We ran HSE06 hybrid DFT on Ga2Se3 (Cmc21) and found that its calculated band gap is 1.14 eV. As measured, Ga2Se3 (β, Cc) has a band gap of 1.98 eV (300 K, indirect, optical absorption). When ZrSi2 (Cmcm) (spin-orbit: if heavy) is calculated with phonons alone in r2SCAN, at 300 K, the intrinsic (phonon-limited) resistivity ρ_e-ph at room temperature (r²SCAN plus SOC correction, if any) is 17.06 μΩ-cm and the electron λ_mfp (300 K, r2SCAN, any SOC correction applied) is 15.0 nm. When NaNi2O4 (P21/m) (temperature: 300) is calculated with HSE06 hybrid DFT, the relative contribution of four-phonon processes to the scattering of heat-carrying modes at room temperature, from the Boltzmann transport equation with HSE06 is 10.4 % and the HSE06 BTE mean free path Λ_50 at 50% thermal conductivity accumulation at room temperature is 15.8 nm. We ran DFT-LDA on TlSb2O6 (P-31m) and found that its net magnetic moment μ is 0.00 μ_B/atom. We ran r2SCAN+rVV10 on the Po2Te3(112) surface (C2/m) and found that its work function Φ is 4.81 eV. We ran r2SCAN meta-GGA on Er2HfS5 (C2/m) (remark: 4f moments left out) and found that its net magnetic moment μ is 0.00 μ_B/atom. When ordered Sn0.6Ge0.4Te (R3m) is calculated with r2SCAN+rVV10, the formation energy is -0.18 eV atom⁻¹. We ran r2SCAN meta-GGA on SiO2 (Pm) and found that its hydrostatic piezoelectric charge coefficient is 0.9 pC/N, its maximum shear piezoelectric coefficient is 4.2 pC/N and its k²_max (thickness-shear mode) is 1.1 %. We ran r2SCAN+rVV10 on ZrTi2Nb4In (P4mm) and found that its calculated density is 7.48 g/cc, its energy relative to the most stable decomposition products is 37 meV atom⁻¹, its cohesive energy is 5.78 eV atom⁻¹ and its total density of states (TDOS) at E_F is 1.19 per eV per atom. We ran r2SCAN meta-GGA on the ScMg8N2(0001) surface (P-3m1) and found that its surface formation energy is 0.73 J/m^2. We ran r2SCAN meta-GGA on Ga3SiCN3 (Pm) and found that its net magnetic moment μ is 0.00 μ_B/atom. When HfSnO4 (Pmc2_1) is calculated with PBE0, the calculated band gap is 5.16 eV. We ran r2SCAN meta-GGA on the ZnGaTiN3(101) surface (P2_1) and found that its surface formation energy is 1.42 J/m^2. When the (100) surface of AgTe3 (Im-3m) is calculated with r2SCAN+rVV10, the surface formation energy is 0.37 J/m^2. We ran r2SCAN meta-GGA on Li3Sn3Ge2 (P6_3/mcm) and found that its net magnetic moment μ is 0.00 μ_B/atom. We ran r2SCAN meta-GGA on the Mg5ZnSn6Sb12(101) surface (I-4) (remark: may be polar) and found that its surface formation energy is 0.56 J/m^2. When NiB4O7 (Ama2) is calculated with r2SCAN+U (remark: without scattering by spins), the lattice thermal conductivity along the a axis at room temperature from the Boltzmann transport equation with r2SCAN+U is 17.44 W/m-K, the κ_lat,b (300 K, BTE, r²SCAN+U) is 21.54 W/m-K, the phonon thermal conductivity in the c direction at room temperature from the BTE with r2SCAN+U force constants is 24.31 W/m-K, the largest principal value of the r2SCAN+U BTE lattice thermal conductivity tensor at room temperature is 24.31 W/m-K and the r2SCAN+U BTE mean phonon thermal conductivity at room temperature neglecting phonon-isotope scattering is 21.58 W/m-K. We ran r2SCAN+rVV10 on CsRbTlAsTe3 (P213) (temperature: 300) and found that its largest eigenvalue of κ_lat (r2SCAN, phonon BTE, T = 300 K) is 0.26 W/m-K, its mean κ_lat at room temperature with no phonon–isotope scattering (r2SCAN phonon BTE) is 0.26 W/m-K, its τ_4ph⁻¹/τ_tot⁻¹ for heat-carrying modes (r2SCAN-BTE, T = 300 K) is 11.7 %, its phonon mean-free-path at a normalised accumulated thermal conductivity of 0.5 at room temperature (Peierls–Boltzmann equation, r²SCAN) is 9.7 nm, its BTE-calculated LTC along the a axis at room temperature using r2SCAN is 0.26 W/m-K and its b-axis lattice thermal conductivity at room temperature from the Boltzmann transport equation with r2SCAN is 0.26 W/m-K. We ran r2SCAN meta-GGA on TlCdO2 (P4/mmm) and found that its bulk modulus B is 125 GPa. When the Bi4In8Ga4O21(110) surface (Cm) is calculated with r2SCAN meta-GGA, the surface formation energy is 1.01 J/m^2. When the Be2Mn2Al3Rh5Se16(001) surface (P2) is calculated with r2SCAN meta-GGA, the surface formation energy is 0.58 J/m^2. We ran r2SCAN meta-GGA on NiTiTe2 (P-3m1) and found that its mean atomic volume is 20.7 Å³/atom. When PtSe2 (platinum(IV) selenide) (P-3m1) (temperature: 300) is calculated with Boltzmann equation in PET-MAD, on a structure that the potential relaxed and DFT didn't, the mean lattice thermal conductivity κ_L at room temperature (BTE, machine learning potential) is 35.63 W/m-K, the phonon thermal conductivity in the direction of highest conductivity at room temperature from Boltzmann transport calculations with an ML potential is 52.17 W/m-K, the smallest principal value of the MLIP-based BTE lattice thermal conductivity tensor at room temperature is 2.56 W/m-K, the ratio of κ_L along the most conductive direction to that along the least conductive at room temperature (Boltzmann transport, ML interatomic potential) is 20.36, the orientation-averaged phonon thermal conductivity at room temperature excluding phonon-isotope scattering (BTE with MLIP force constants) is 37.23 W/m-K and the average phonon linewidth-to-frequency ratio at room temperature from the Boltzmann transport equation with a machine-learned interatomic potential is 0.35 %. When ordered CdSe1.5S0.5 (P2_1) is calculated with r2SCAN+rVV10, the formation energy is -0.47 eV atom⁻¹. When Mg2NiO3 (P-3m1) is calculated with r2SCAN+U, the formation energy is -2.44 eV atom⁻¹. We ran HSE06 hybrid DFT on ordered In0.5Ga0.5N (I-42d) and found that its mean atomic volume is 13.3 Å³/atom. When the Sc7B8O3(0001) surface (P-3m1) is calculated with r2SCAN meta-GGA, the work function Φ is 4.34 eV. When La2NiHfO6 (P21/c) is calculated with r2SCAN+U, the calculated density is 7.76 g/cc and the energy relative to the most stable decomposition products is 9 meV atom⁻¹. We ran an independent-particle absorption spectrum (r2SCAN+U+rVV10) on DyCuO3 (Pnma) and found that its theoretical maximum solar cell efficiency for a film 30 nm thick is 23.5 %. We ran Boltzmann equation in r2SCAN on ZrCuSiAs-type LaMnAsO (temperature: 300) and found that its mode-averaged phonon linewidth normalized by frequency at room temperature with the r2SCAN meta-GGA is 1.1 % and its relative coherence contribution to the lattice thermal conductivity at room temperature (BTE, r2SCAN) is 0.83 %. When Li2BeSnTe4 (Pm) is calculated with r2SCAN+rVV10, the formation energy is -0.53 eV atom⁻¹. When Na6LaBi3 (R-3m) (temperature: 300) is calculated with r2SCAN meta-GGA, the largest eigenvalue of κ_lat (r2SCAN, phonon BTE, T = 300 K) is 0.69 W/m-K, the mean κ_lat at room temperature with no phonon–isotope scattering (r2SCAN phonon BTE) is 0.64 W/m-K, the τ_4ph⁻¹/τ_tot⁻¹ for heat-carrying modes (r2SCAN-BTE, T = 300 K) is 19.0 %, the phonon mean-free-path at a normalised accumulated thermal conductivity of 0.5 at room temperature (Peierls–Boltzmann equation, r²SCAN) is 7.5 nm, the BTE-calculated LTC along the a axis at room temperature using r2SCAN is 0.69 W/m-K and the b-axis lattice thermal conductivity at room temperature from the Boltzmann transport equation with r2SCAN is 0.69 W/m-K.